First-principles data

Ag(BF4)2 (space group C2/m) | r²SCAN+rVV10 shifted to the HSE06 gap | refractive index in the long-wavelength limit: 1.54 | ε_inf: 2.39 | real part of the complex refractive index at 589 nm: 1.59 | long-wavelength birefringence: 0.268 | birefringence at a wavelength of 589 nm: 0.346 | Abbe no.: 14
TlNiGaO4 (space group Imma) | r²SCAN+U shifted to the HSE06 gap | computed absorption threshold measured from the band-gap energy: 0.94 eV | E_onset (direct absorption, α = 10/μm): 3.50 eV | linear absorption coefficient (direct transitions, 589 nm): 0.027 per μm | ideal solar cell efficiency for a 0.5 μm thick absorber with direct absorption only: 7.5 %